According to DFT-PBEsol, InAl3N2As2 (space group P3m1) has a lowest optical phonon at the zone centre (negative if imaginary) of 50.41 cm⁻¹.